DFT results

According to GGA-PBEsol, ReSTe (P-6m2) (remark: doubtful: it includes the strain energy of another functional's geometry) has a formation energy of -0.05 eV/atom. At the RPBE level, PtCo3SnS2 (R-3m) (remark: doubtful: it includes the strain energy of another functional's geometry) shows a formation energy of 0.05 eV/atom. At the GGA-PBEsol level, Ga2AlPAs2 (P3m1) shows a formation energy of -0.39 eV/atom. At the SCAN level, Mn2SeTe (P-6m2) (remark: doubtful: it includes the strain energy of another functional's geometry) shows a formation energy of -0.58 eV/atom. At the GGA-PBE level, LiAg2 (P2/m) (remark: doubtful: it includes the strain energy of another functional's geometry) shows a formation energy of -0.11 eV/atom. At the MACE-MPA-0 (machine-learned potential) level, Mn6IrNi (P4/mmm) shows a formation energy of -0.11 eV/atom. At the GGA-PBEsol level, Na2H3 (R-3c) shows a formation energy of 0.31 eV/atom. At the rSCAN level, VMoGe4 (Pmc2_1) shows a formation energy of -0.13 eV/atom. According to PBE+D3(BJ), Pb4C3Ge (P-4m2) has a formation energy of 1.31 eV/atom. According to GGA-PBE, Ge2HfTiO8 (Immm) (remark: doubtful: it includes the strain energy of another functional's geometry) has a formation energy of -2.32 eV/atom. At the MACE-MPA-0 (machine-learned potential) level, In4PN3 (P-43m) shows a formation energy of 0.06 eV/atom. According to GGA-PBEsol, In2GaSbAs2 (Imm2) has a formation energy of -0.18 eV/atom. At the r²SCAN level, Sr2HfGeO6 (Fm-3m) shows a formation energy of -3.15 eV/atom. According to r²SCAN+rVV10, TiTaRuCo5 (Pmm2) (remark: doubtful: it includes the strain energy of another functional's geometry) has a formation energy of -0.09 eV/atom. At the MACE-MPA-0 (machine-learned potential) level, Zr2SnMoS8 (P2/m) (remark: doubtful: it includes the strain energy of another functional's geometry) shows a formation energy of -0.94 eV/atom. At the GGA-PBE level, scandium orthoniobate (ScNbO4) (P2_1) (remark: doubtful: it includes the strain energy of another functional's geometry) shows a formation energy of -3.03 eV/atom. At the r²SCAN level, NiFe (R-3m) (remark: doubtful: it includes the strain energy of another functional's geometry) shows a formation energy of 0.01 eV/atom. According to GGA-PBE, AuNi2Sn (Amm2) has a formation energy of -0.04 eV/atom. According to PET-MAD-S 1.6 (machine-learned potential), Zn3SiTe (Pmmm) (remark: doubtful: it relaxed to a cell whose proportions differ from the given one's by over 8%) has a formation energy of 0.17 eV/atom. At the r²SCAN level, W3GeSi5 (Cm) shows a formation energy of -0.22 eV/atom. According to AM05, a nanosheet of niobium(IV) selenide (NbSe2) has a formation energy of -0.88 eV/atom. At the rev-vdW-DF2 level, NbPtSe4 (P2/m) (remark: doubtful: it includes the strain energy of another functional's geometry) shows a formation energy of -0.45 eV/atom. At the GGA-PBE level, La3Ti3Al2C2 (P4mm) shows a formation energy of -0.19 eV/atom. According to r²SCAN, ScAlCO (R-3m) has a formation energy of -1.97 eV/atom. According to GGA-PBE, PSN (Pb2ScNbO6) (Amm2) has a formation energy of -2.29 eV/atom. At the GGA-PBEsol level, Fe2Co3Pt7Ni2 (P4mm) shows a formation energy of -0.12 eV/atom. At the PET-OMAD-S (machine-learned potential) level, CuSn (R-3m) shows a formation energy of 0.13 eV/atom. At the r²SCAN level, Ba2ZrPbO6 (P4/mmm) (remark: doubtful: it includes the strain energy of another functional's geometry) shows a formation energy of -2.78 eV/atom. At the r²SCAN level, Ni2SO (P4/mmm) (remark: doubtful: it includes the strain energy of another functional's geometry) shows a formation energy of -0.35 eV/atom. According to GGA-PBE, Al2MnNi (P4/mmm) has a formation energy of -0.48 eV/atom. According to PET-MAD-S 1.6 (machine-learned potential), In4AlP2Sb3 (R3m) has a formation energy of -0.25 eV/atom. At the GGA-PBEsol level, Ce3ZrO8 (C2/c) shows a formation energy of -3.52 eV/atom.